Interstitial N in diamond cubic Si in Fd-3m (charge 0, spin 1/2, about Cs symmetry, nucleus: Si with 1 N at 1.73 Å and 3 Si at 2.29 to 2.65 Å, with the most spin) was studied in PBEsol on HSE06 geometries, where its atomic spin population (Voronoi partitioning) equals 0.292 electrons.